Calculated properties

Within LDA, TaW [Pm] is found to have a calculated band gap of 0.00 eV.

The (100) surface of TiSiO4 [Cmmm] (9.4 Å film) was studied in LDA, where its surface energy equals 1.22 J/m2.